First-principles data

compound, space group, theory, result
SrZn₂SnGe, #107, r²SCAN, quadrupole coupling size (Ge) 33.3 MHz; highest NQR line (Ge) 5.54 MHz
Ni2Zn2Ga, C2/m, r²SCAN, bulk modulus 150 GPa
Sc₆Cu₅, #71, r²SCAN, resistivity times mean free path along worst axis 38.6 ×10⁻¹⁶ Ω m²
ordered Cd₀.₈Zn₀.₂F₂, #166, r²SCAN, distance to the next valence band 0.08 eV
Rb3NaTe2, Ibam, r2SCAN+rVV10 shifted to the HSE06 gap, refractive index at 589 nm (along a) 2.13; refractive index at 589 nm (along b) 2.14; refractive index at 589 nm (along c) 2.11
Ce₅Y₂O₁₃, #160, r²SCAN, calculated band gap 1.5 eV
BeSiAsP, #9, HSE06, calculated least direct gap 1.71 eV; calculated band gap with spin-orbit coupling 1.66 eV
TlSbSe₂, #11, r2SCAN+rVV10, elastic constant (C46) -2.0 GPa
C₁₄H₂₀N₂S₂, #14, r2SCAN+rVV10 shifted to the HSE06 gap, refractive index at 589 nm (at 9° from a) 1.74; refractive index at 589 nm (nearly perpendicular to the ab plane) 1.95; refractive index at 589 nm (along b) 1.97
Zr6NbZn, Fmmm, r²SCAN, volume 21 Å³/atom
K2Zr7Cl18, P-1, r2SCAN+rVV10, electron effective mass 4.80 m_e
Li₄BeCl₆, #9, HSE06, calculated band gap 7.3 eV
CuAu₁₄In, #38, r²SCAN, field gradient Vzz (Cu) 1.90 ×10²¹ V/m²; field gradient's asymmetry (Cu) 0.21; quadrupole coupling size (Cu) 10.1 MHz; highest NQR line (Cu) 5.09 MHz
PbRe₂O₆, #166, r²SCAN, shear modulus 69.0 GPa; Young's modulus 174 GPa; Poisson ratio 0.26; density 9.56 g/cm³; hydrostatic bulk modulus 119 GPa; universal anisotropy index 2.0
Ce(SO₄)(OH), #14, r2SCAN+U shifted to the HSE06 gap, onset of direct absorption at 1 per μm 4.64 eV; calculated onset above band gap 0.01 eV; onset of direct absorption at 10 per μm 7.50 eV; direct absorption at 589 nm 0.00 per μm; efficiency of an ideal solar cell 0.5 μm thick by direct absorption 0.0 %
Ba4Pd3O9, P1, HSE06, calculated least direct gap 3.12 eV; calculated band gap with spin-orbit coupling 2.99 eV
La₅RuTe₂, #55, r2SCAN+rVV10, formation energy -1.0 eV/atom
NiRhF6, P312, r2SCAN+U, bulk over shear modulus 2.02; longitudinal sound speed 5.24 km/s; transverse sound speed 2.86 km/s; mean sound speed 3.19 km/s; Debye temperature 421 K; minimum lattice thermal conductivity 1.2 W/(m K)
SnHCl₃, #14, r2SCAN+rVV10, nearest neighbours (H–Cl) 1.30 Å; nearest neighbours (Sn–Cl) 2.56 Å
TmRh₃B₂, #191, r²SCAN, absorption of a small sphere in water (400 to 700 nm) 18 μm²/μm³; absorption of a small sphere in water (700 to 1350 nm) 3.8 μm²/μm³
Cr₂AlB₂, #127, r²SCAN, formation energy -0.4 eV/atom
YTiZn₄, #216, r²SCAN, nearest neighbours (Zn–Zn) 2.60 Å; nearest neighbours (Ti–Zn) 3.07 Å; nearest neighbours (Y–Zn) 3.07 Å
Pt₁₄CuGe, #65, r²SCAN, interband ε2 (3 eV) 11; interband ε2 (5 eV) 5.9
YSc₂Rh₄Zn, #166, r²SCAN, permittivity at 633 nm (ε1) -2.8; permittivity at 633 nm (ε2) 13
HfNiPd, #38, r²SCAN, reflectance (450 nm) 46 %; reflectance (550 nm) 49 %; reflectance (633 nm) 52 %; reflectance (650 nm) 52 %
BiAlO₃, #148, HSE06, calculated least direct gap 4.50 eV; calculated band gap with spin-orbit coupling 3.96 eV; calculated least direct gap with spin-orbit coupling 4.40 eV
NaCmF₄, #143, r2SCAN shifted to the HSE06 gap, refractive index at 589 nm (across c) 1.55; refractive index at 589 nm (along c) 1.56
MgGaSn, #107, r²SCAN, elastic constant (C11) 71.8 GPa; elastic constant (C12) 44.2 GPa; elastic constant (C13) 36.9 GPa; elastic constant (C33) 82.4 GPa; elastic constant (C44) 5.3 GPa; elastic constant (C66) 2.6 GPa
Sc₄CoGa₁₂, #229, r²SCAN, mean Bader charge (Sc) 1.46 e; mean Bader charge (Co) -0.59 e; mean Bader charge (Ga) -0.44 e
Tl₂BiP₂S₇, #15, r2SCAN+rVV10, hole mass (along c) 1.3 m_e; hole mass (along b) 4.3 m_e; hole mass (normal to the bc plane) 26 m_e
Y6IrSe3S2, C2/m, r²SCAN, "electrons per atom (filled shells, Y 4d) 2.1; electrons per atom (filled shells, Ir 5d) 8.1; band centre from the Fermi level (filled shells, Ir 5d) -2.72 eV; electrons per atom (filled shells, Se 4p) 4.7; band centre from the Fermi level (filled shells, Se 4p) -4.72 eV; electrons per atom (filled shells, S 3p) 4.7"
Y₃NbO₇, #2, r²SCAN, distance to the next valence band 0.01 eV